crystal & symmetry & case & functional & remark & result \\
\hline
gas-phase dissociative electron attachment e⁻ + GaMe2(vinyl) → GaMe(vinyl) + CH3⁻ & - & - & B2GP-PLYP-D3(BJ)//ωB97X-D3(BJ) & not checked against measurements & thermochemical onset at 0 K 3.26 eV \\
Ba-doped polar orthorhombic ZrO2 (Pca2₁) with Ba on 3.12% of cation sites and charge-compensating vacancies on 1.56% of O sites & - & (111) film at +1% biaxial strain, one quasi-random Zr31BaO63 cell, single domain, axis 1 the long one and 3 along the polarization as counted from fluorite & r²SCAN+rVV10 & - & frozen-ion piezoelectric constant e33 0.61 C/m²; relaxed-ion minus clamped-ion piezoelectric constant e33 -2.11 C/m²; frozen-ion elastic constant C33 400 GPa \\
Mn at the bcc Mo Σ17 (530)[001] symmetric tilt grain boundary & - & one solute atom per 0.87 nm² & RPBE & the same calculation in r2SCAN missed its lab check & E_seg at the most favorable segregation site, relative to a substitutional site in bulk Mo (negative if bound) -0.51 eV \\
NaPt3B & P6/mmm & r2SCAN structure & r²SCAN+SOC + Boltzmann transport with a constant mean free path & not checked against measurements & transverse ordinary magnetoresistance Δρ/ρ0 (three-axis mean, B × mean free path = 100 T·nm) 1.3 %; transverse ordinary magnetoresistance Δρ/ρ0 (three-axis mean, B × mean free path = 1000 T·nm) 44 %; orbital Δρ/ρ (B ∥ I, three-axis average, Bℓ = 100 T nm) 0.22 %; orbital Δρ/ρ (B ∥ I, three-axis average, Bℓ = 1000 T nm) 5.1 % \\
oxygen vacancy near the a-Al2O3/a-InGaZnO4 interface & - & 3.9 Å into the amorphous InGaZnO4 from interface 2, at a site bonded to 3 Ga + 1 Zn & DFT-r2SCAN & one site in one model; one charge is only metastable; the glass itself may hold the carrier; not converged with the cell's size; an unsure charge correction; a lower structure may be missing; the same calculation in HSE06 missed its lab check & Et − Ev (+2/0), a-InGaZnO4 2.32 eV \\
first transition structure for hydrolytic scission of the In-P bond of In(OH)2(H2O)-PH2, a molecular model of InP, in water & - & 2 further explicit waters, in pure water, hydrolysis; at this point: H transfer & ωB97M-V/SMD//B3LYP-D4 & - & In-P WBO (bond to leaving group) 0.69; central In atomic charge (IAO) 1.45 e; IAO partial charge of the leaving phosphorus atom -0.05 e \\
beta-trisilicon tetranitride & - & P_Si defect, charge -2, spin 1/2, about C1 symmetry, nucleus: N with 2 Si at 1.64 Å, 2.45 Å from the atom with the most spin & DFT-HSE06 & this charge is never the stable one & smallest-magnitude principal value of the ¹⁴N hyperfine tensor 33.1 MHz; ¹⁴N A-tensor eigenvalue of intermediate magnitude 33.2 MHz; ¹⁴N HFC tensor principal value of greatest magnitude 46.5 MHz; core spin-polarisation contribution to the ¹⁴N Fermi contact term -3.73 MHz \\
amorphous In-Ga-Zn oxide (In:Ga:Zn = 3:1:1) & - & In atom (bonded to 4 O at 2.02 to 2.11 Å), defect-free, quenched sample 3 & LAK on r²SCAN geometries & such values missed their lab check, which had only other elements; a learned potential made the glass & ¹¹⁵In quadrupolar coupling constant C_Q 218 MHz \\
m-zirconium(IV) oxide & - & V_O–V_O center, charge -1, spin 1/2, on the O site with 4 Zr at a mean 2.21 Å and the O site with 4 Zr at a mean 2.21 Å, about Ci symmetry, nucleus: Zr with 6 O at 2.05 to 2.26 Å, 3.46 Å from the atom with the most spin, mean of 2 alike & r²SCAN on HSE06 geometries & - & integrated spin magnetization in the atom's Voronoi volume 0.017 electrons \\
amorphous In-Ga-O with In:Ga = 2:1 & - & O atom (bonded to 2 In and 1 Ga; 2.76 Å from the defect) at an O vacancy (charge 0; the missing O was bonded to 2 In and 1 Ga; nearest metals In at 1.5 Å, In at 1.8 Å, Ga at 1.9 Å, Ga at 3.5 Å and In at 3.6 Å) & HSE06 on r²SCAN geometries & such values missed their lab check; a learned potential made the glass & ¹⁷O quadrupolar coupling constant C_Q 4.20 MHz \\
missing O atom with S added, near the boundary of amorphous SiO2 on amorphous InGaZnO4 & - & 1.3 Å into the amorphous InGaZnO4 from interface 1 & HISS & one site in one model; shallow levels aren't counted; includes a wider rearrangement of the stack & stable charge state at the VBM of amorphous InGaZnO4 4 e; stable defect charge for the Fermi level at the bottom of the conduction band of amorphous InGaZnO4 0.00 e \\
a shorted capacitor of wurtzite Al0.67Sc0.33N (0001) between Ti-ended TiN(111) electrodes & - & 10 cation planes thick, ordered alloy with zigzag chains of the rarer cation, rock-salt TiN strained to fit the film, abrupt single-domain model & TASK on r²SCAN+rVV10 geometries & the same calculation in HSE06 missed its lab check; the electrode is strained by up to 5.6% & electron SBH at the interface on the tail side of the polarization vector 0.95 eV; electron barrier height for polarization directed toward the interface 2.13 eV; φBp at the interface where P points from the electrode into the film 3.07 eV; Schottky barrier for holes ΦBp (P toward the contact) 1.89 eV \\